DFT results

## TmCo3B2 (P6/mmm)
GGA-PBE results
crystallographic density Dx: 9.51 g/cm³
energy relative to competing phases: -32 meV per atom
total density of states (TDOS) at EF: 0.51 per eV per atom

## europium orthoniobate (No. 13)
r²SCAN results
formation energy: -3.2 eV per atom

## La1 Ni1 Zn1 (No. 189)
GGA-PBE results
modulus of rigidity (G): 25.8 GPa
elastic modulus (E): 69 GPa

## Li1 Nd1 S2 (No. 166)
HSE06 results
remark: 4f levels left out
computed bandgap energy: 2.6 eV

## Al1 Li1 Mn2 Te4 (No. 121)
r2SCAN+rVV10 results
V/N: 29 Å^3/atom

## Ruddlesden-Popper Sr₂CoO₄
r²SCAN results
formation energy: -2.3 eV per atom

## caesium silver antimony iodide (No. 164)
HSE06 results
computed bandgap energy: 2.5 eV

## S3 Se1 Ti2 (No. 164)
r2SCAN+rVV10 results
formation energy: -1.5 eV per atom